* BeSnP2 (space group I-42d, No. 122): PBEsol, with HSE06's band energies acoustic scattering fraction of the p-type resistivity ρac/ρ (nearest 5%) 10 %, τm (holes) 100 fs, hole mobility parallel to the c axis of a uniaxial crystal 380 cm²/Vs, μh (best axis, full matrix elements) 460 cm²/Vs, p-type Seebeck coefficient magnitude predicted by that model for 10¹⁸ carriers/cm³ 380 μV K⁻¹, hole density-of-states effective mass (HSE06 bands) 0.46 m₀